{"formula": "trigonal RbPdO6Br", "sg": "P312", "xc": "GW (G₀W₀@HSE06)", "theoretical energy gap [eV]": 4.08}